{"formula": "tetragonal yttrium platinum aluminum silicide (YPt₂AlSi)", "sg": "P4/nmm", "xc": "DFT (r2SCAN)", "per-atom electron population of the occupied Si(3p) states": 2.9, "mean energy of the filled silicon 3p states measured from the Fermi level [eV]": -4.34}
{"formula": "trigonal francium bismuth fluoride (Fr₂BiF₆)", "sg": "P-3m1", "xc": "DFT (r2SCAN)", "per-atom electron population of the occupied Bi(6s) states": 1.5, "DOS-weighted average of E − E_VBM over occupied Bi 6s states [eV]": -8.20, "per-atom electron population of the occupied Bi(6p) states": 0.9, "DOS-weighted average of E − E_VBM over occupied Bi 6p states [eV]": -4.85, "per-atom electron population of the occupied F(2p) states": 5.6, "DOS-weighted average of E − E_VBM over occupied F 2p states [eV]": -3.20}
{"formula": "orthorhombic SrPtZn₂Al intermetallic", "sg": "Imm2", "xc": "DFT (r2SCAN)", "per-atom electron population of the occupied Pt(5d) states": 9.3, "mean energy of the filled platinum 5d states measured from the Fermi level [eV]": -3.47, "per-atom electron population of the occupied Zn(3d) states": 10, "mean energy of the filled zinc 3d states measured from the Fermi level [eV]": -7.44, "per-atom electron population of the occupied Al(3p) states": 2.8, "mean energy of the filled aluminum 3p states measured from the Fermi level [eV]": -2.94}
{"formula": "monoclinic C₁₂H₁₄O₄S", "sg": "P2₁", "xc": "r2SCAN+rVV10", "per-atom electron population of the occupied S(3p) states": 2.8, "DOS-weighted average of E − E_VBM over occupied S 3p states [eV]": -4.51}
{"formula": "rhombohedral ScZr₃Mo₈ intermetallic", "sg": "R3m", "xc": "DFT (r2SCAN)", "per-atom electron population of the occupied Sc(3d) states": 1.7, "mean energy of the filled scandium 3d states measured from the Fermi level [eV]": -1.30, "per-atom electron population of the occupied Zr(4d) states": 2.9, "mean energy of the filled zirconium 4d states measured from the Fermi level [eV]": -1.58, "per-atom electron population of the occupied Mo(4d) states": 5.3, "mean energy of the filled molybdenum 4d states measured from the Fermi level [eV]": -2.15}
{"formula": "monoclinic cesium thallium fluoride (Cs₅TlF₆)", "sg": "C2/m", "xc": "DFT (r2SCAN)", "per-atom electron population of the occupied Cs(5p) states": 5.9, "DOS-weighted average of E − E_VBM over occupied Cs 5p states [eV]": -6.13, "per-atom electron population of the occupied Tl(6s) states": 1.9, "DOS-weighted average of E − E_VBM over occupied Tl 6s states [eV]": -2.43, "per-atom electron population of the occupied Tl(6p) states": 0.5, "DOS-weighted average of E − E_VBM over occupied Tl 6p states [eV]": -2.23}
{"formula": "rhombohedral YMg₂Au₄Zn intermetallic", "sg": "R-3m", "xc": "DFT (r2SCAN)", "per-atom electron population of the occupied Y(4d) states": 2.2, "mean energy of the filled yttrium 4d states measured from the Fermi level [eV]": -2.54, "per-atom electron population of the occupied Au(5d) states": 9.7, "mean energy of the filled gold 5d states measured from the Fermi level [eV]": -5.02, "per-atom electron population of the occupied Zn(3d) states": 10, "mean energy of the filled zinc 3d states measured from the Fermi level [eV]": -7.72}
{"formula": "hexagonal V₄GeC₂As", "sg": "P-6m2", "xc": "DFT (r2SCAN)", "per-atom electron population of the occupied C(2p) states": 3.3, "mean energy of the filled carbon 2p states measured from the Fermi level [eV]": -4.68, "per-atom electron population of the occupied As(4s) states": 1.6, "mean energy of the filled arsenic 4s states measured from the Fermi level [eV]": -12.13, "per-atom electron population of the occupied As(4p) states": 3.6, "mean energy of the filled arsenic 4p states measured from the Fermi level [eV]": -4.47}
{"formula": "tetragonal HfCuGa₅ intermetallic", "sg": "P4/mmm", "xc": "DFT (r2SCAN)", "per-atom electron population of the occupied Hf(5d) states": 3.3, "mean energy of the filled hafnium 5d states measured from the Fermi level [eV]": -3.28, "per-atom electron population of the occupied Cu(3d) states": 9.6, "mean energy of the filled copper 3d states measured from the Fermi level [eV]": -4.41, "per-atom electron population of the occupied Ga(4s) states": 1.1, "mean energy of the filled gallium 4s states measured from the Fermi level [eV]": -6.90}
{"formula": "monoclinic (NH₄)₂Cu₃(PO₃F)₄", "sg": "P2₁/c", "xc": "r2SCAN+U+rVV10", "per-atom electron population of the occupied P(3p) states": 1.0, "DOS-weighted average of E − E_VBM over occupied P 3p states [eV]": -5.37, "per-atom electron population of the occupied O(2p) states": 5.1, "DOS-weighted average of E − E_VBM over occupied O 2p states [eV]": -2.98, "per-atom electron population of the occupied F(2p) states": 5.5, "DOS-weighted average of E − E_VBM over occupied F 2p states [eV]": -5.28}
{"formula": "monoclinic lead copper fluoride (PbCu₂F₆)", "sg": "C2/m", "xc": "r2SCAN+U", "per-atom electron population of the occupied Pb(6s) states": 1.9, "DOS-weighted average of E − E_VBM over occupied Pb 6s states [eV]": -4.54, "per-atom electron population of the occupied Pb(6p) states": 0.6, "DOS-weighted average of E − E_VBM over occupied Pb 6p states [eV]": -3.68, "per-atom electron population of the occupied Cu(3d) states": 9.1, "DOS-weighted average of E − E_VBM over occupied Cu 3d states [eV]": -3.04}
{"formula": "YInTeO6", "sg": "P-31c", "xc": "DFT (r2SCAN)", "per-atom electron population of the occupied Y(4d) states": 1.0, "DOS-weighted average of E − E_VBM over occupied Y 4d states [eV]": -2.65, "per-atom electron population of the occupied In(5s) states": 0.5, "DOS-weighted average of E − E_VBM over occupied In 5s states [eV]": -4.65, "per-atom electron population of the occupied In(5p) states": 0.7, "DOS-weighted average of E − E_VBM over occupied In 5p states [eV]": -2.99}
{"formula": "Ba3Ag2In3", "sg": "C2/m", "xc": "DFT (r2SCAN)", "per-atom electron population of the occupied Ba(5p) states": 6.0, "mean energy of the filled barium 5p states measured from the Fermi level [eV]": -14.18, "per-atom electron population of the occupied Ag(4d) states": 9.8, "mean energy of the filled silver 4d states measured from the Fermi level [eV]": -5.10, "per-atom electron population of the occupied In(5s) states": 1.6, "mean energy of the filled indium 5s states measured from the Fermi level [eV]": -5.15}
{"formula": "Mg2ZnTeO6", "sg": "R3", "xc": "DFT (r2SCAN)", "per-atom electron population of the occupied Zn(3d) states": 9.9, "DOS-weighted average of E − E_VBM over occupied Zn 3d states [eV]": -3.97, "per-atom electron population of the occupied Te(5s) states": 0.7, "DOS-weighted average of E − E_VBM over occupied Te 5s states [eV]": -9.23, "per-atom electron population of the occupied Te(5p) states": 1.2, "DOS-weighted average of E − E_VBM over occupied Te 5p states [eV]": -5.17}
{"formula": "Cu2AuIn", "sg": "Pmmn", "xc": "DFT (r2SCAN)", "per-atom electron population of the occupied Cu(3d) states": 9.8, "mean energy of the filled copper 3d states measured from the Fermi level [eV]": -3.03, "per-atom electron population of the occupied Au(5d) states": 9.7, "mean energy of the filled gold 5d states measured from the Fermi level [eV]": -5.22, "per-atom electron population of the occupied In(5s) states": 1.3, "mean energy of the filled indium 5s states measured from the Fermi level [eV]": -6.46}
{"formula": "monoclinic Sc₂Pd₃Cu₄ intermetallic", "sg": "C2/m", "xc": "DFT (r2SCAN)", "per-atom electron population of the occupied Sc(3d) states": 1.9, "mean energy of the filled scandium 3d states measured from the Fermi level [eV]": -2.69, "per-atom electron population of the occupied Pd(4d) states": 9.4, "mean energy of the filled palladium 4d states measured from the Fermi level [eV]": -3.38, "per-atom electron population of the occupied Cu(3d) states": 9.7, "mean energy of the filled copper 3d states measured from the Fermi level [eV]": -2.86}
{"formula": "triclinic C₁₇H₂₀O₂", "sg": "P-1", "xc": "r2SCAN+rVV10", "per-atom electron population of the occupied C(2p) states": 2.9, "DOS-weighted average of E − E_VBM over occupied C 2p states [eV]": -4.47, "per-atom electron population of the occupied H(1s) states": 0.7, "DOS-weighted average of E − E_VBM over occupied H 1s states [eV]": -4.78, "per-atom electron population of the occupied O(2p) states": 4.4, "DOS-weighted average of E − E_VBM over occupied O 2p states [eV]": -4.14}
{"formula": "HfZr2Co4As4", "sg": "Pm", "xc": "DFT (r2SCAN)", "per-atom electron population of the occupied Hf(5d) states": 3.2, "mean energy of the filled hafnium 5d states measured from the Fermi level [eV]": -3.19, "per-atom electron population of the occupied Zr(4d) states": 3.2, "mean energy of the filled zirconium 4d states measured from the Fermi level [eV]": -2.96, "per-atom electron population of the occupied Co(3d) states": 7.9, "mean energy of the filled cobalt 3d states measured from the Fermi level [eV]": -2.19}
{"formula": "monoclinic C₁₆H₁₈N₂O₃", "sg": "P2₁", "xc": "r2SCAN+rVV10", "per-atom electron population of the occupied C(2p) states": 2.8, "DOS-weighted average of E − E_VBM over occupied C 2p states [eV]": -5.32, "per-atom electron population of the occupied H(1s) states": 0.7, "DOS-weighted average of E − E_VBM over occupied H 1s states [eV]": -6.27, "per-atom electron population of the occupied O(2p) states": 4.6, "DOS-weighted average of E − E_VBM over occupied O 2p states [eV]": -4.26}
{"formula": "Fe3Au2", "sg": "I4/mmm", "xc": "DFT (r2SCAN)", "per-atom electron population of the occupied Fe(3d) states": 6.7, "mean energy of the filled iron 3d states measured from the Fermi level [eV]": -2.92, "per-atom electron population of the occupied Au(5d) states": 9.7, "mean energy of the filled gold 5d states measured from the Fermi level [eV]": -4.90}
{"formula": "tetragonal EuBi₂O₄Cl", "sg": "P4/mmm", "xc": "DFT (r2SCAN)", "per-atom electron population of the occupied Eu(5d) states": 1.1, "DOS-weighted average of E − E_VBM over occupied Eu 5d states [eV]": -3.16, "per-atom electron population of the occupied Eu(4f) states": 6.2, "DOS-weighted average of E − E_VBM over occupied Eu 4f states [eV]": -0.83, "per-atom electron population of the occupied Bi(6s) states": 1.7, "DOS-weighted average of E − E_VBM over occupied Bi 6s states [eV]": -8.47}
{"formula": "orthorhombic barium lanthanum copper silicide (BaLaCuSi₃)", "sg": "Fmmm", "xc": "DFT (r2SCAN)", "per-atom electron population of the occupied Cu(3d) states": 9.7, "mean energy of the filled copper 3d states measured from the Fermi level [eV]": -3.42, "per-atom electron population of the occupied Si(3p) states": 3.2, "mean energy of the filled silicon 3p states measured from the Fermi level [eV]": -2.70}
{"formula": "triclinic SrCaLaSbO₆", "sg": "P-1", "xc": "DFT (r2SCAN)", "per-atom electron population of the occupied Sb(5p) states": 1.1, "DOS-weighted average of E − E_VBM over occupied Sb 5p states [eV]": -3.85, "per-atom electron population of the occupied O(2p) states": 5.1, "DOS-weighted average of E − E_VBM over occupied O 2p states [eV]": -1.61}
{"formula": "Ba2InRuO6", "sg": "P-3m1", "xc": "DFT (r2SCAN)", "per-atom electron population of the occupied Ru(4d) states": 5.6, "DOS-weighted average of E − E_VBM over occupied Ru 4d states [eV]": -4.17, "per-atom electron population of the occupied O(2p) states": 5.1, "DOS-weighted average of E − E_VBM over occupied O 2p states [eV]": -2.57}
{"formula": "monoclinic gold niobium sulfide (AuNb₂S₆)", "sg": "C2/m", "xc": "r2SCAN+rVV10", "per-atom electron population of the occupied Au(5d) states": 9.1, "mean energy of the filled gold 5d states measured from the Fermi level [eV]": -5.80, "per-atom electron population of the occupied Nb(4d) states": 3.9, "per-atom electron population of the occupied S(3p) states": 4.4, "mean energy of the filled sulfur 3p states measured from the Fermi level [eV]": -3.70}
{"formula": "YV2Ge2", "sg": "I4/mmm", "xc": "DFT (r2SCAN)", "per-atom electron population of the occupied Y(4d) states": 2.2, "mean energy of the filled yttrium 4d states measured from the Fermi level [eV]": -2.68, "per-atom electron population of the occupied V(3d) states": 3.9, "mean energy of the filled vanadium 3d states measured from the Fermi level [eV]": -1.59, "per-atom electron population of the occupied Ge(4s) states": 1.3, "mean energy of the filled germanium 4s states measured from the Fermi level [eV]": -9.30}
{"formula": "triclinic Ag₂Nb₄O₇(SeO₃)₄", "sg": "P-1", "xc": "DFT (r2SCAN)", "per-atom electron population of the occupied O(2p) states": 4.8, "DOS-weighted average of E − E_VBM over occupied O 2p states [eV]": -3.49}
{"formula": "Fr3InAs2", "sg": "Ibam", "xc": "r2SCAN+rVV10", "per-atom electron population of the occupied In(5s) states": 1.1, "DOS-weighted average of E − E_VBM over occupied In 5s states [eV]": -5.15, "per-atom electron population of the occupied In(5p) states": 1.8, "per-atom electron population of the occupied As(4s) states": 1.7, "DOS-weighted average of E − E_VBM over occupied As 4s states [eV]": -9.43, "per-atom electron population of the occupied As(4p) states": 4.3}
{"formula": "Ba5Re3O15Cl", "sg": "P63cm", "xc": "DFT (r2SCAN)", "per-atom electron population of the occupied Ba(5p) states": 5.9, "DOS-weighted average of E − E_VBM over occupied Ba 5p states [eV]": -10.33, "per-atom electron population of the occupied Re(5d) states": 3.8, "DOS-weighted average of E − E_VBM over occupied Re 5d states [eV]": -4.87, "per-atom electron population of the occupied O(2p) states": 4.9, "DOS-weighted average of E − E_VBM over occupied O 2p states [eV]": -2.35}
{"formula": "SrGa7", "sg": "C2/m", "xc": "DFT (r2SCAN)", "per-atom electron population of the occupied Ga(4s) states": 1.1, "mean energy of the filled gallium 4s states measured from the Fermi level [eV]": -6.45, "per-atom electron population of the occupied Ga(4p) states": 2.1, "mean energy of the filled gallium 4p states measured from the Fermi level [eV]": -3.81}
{"formula": "orthorhombic Hf₃IrGa₃ intermetallic", "sg": "Cmcm", "xc": "DFT (r2SCAN)", "per-atom electron population of the occupied Hf(5d) states": 3.0, "mean energy of the filled hafnium 5d states measured from the Fermi level [eV]": -2.16, "per-atom electron population of the occupied Ir(5d) states": 7.9, "mean energy of the filled iridium 5d states measured from the Fermi level [eV]": -3.23, "per-atom electron population of the occupied Ga(4s) states": 1.0, "mean energy of the filled gallium 4s states measured from the Fermi level [eV]": -7.45}
{"formula": "rhombohedral potassium copper indium chloride (KCu₂InCl₆)", "sg": "R-3", "xc": "r2SCAN+rVV10", "per-atom electron population of the occupied In(5p) states": 1.4, "per-atom electron population of the occupied Cl(3p) states": 5.5, "DOS-weighted average of E − E_VBM over occupied Cl 3p states [eV]": -3.84}